First-principles data

| Formula | Space group | Theory | Bulk modulus B [GPa] |
|---|---|---|---|
| MnRuSi | P-62m | DFT (r2SCAN) | 187 |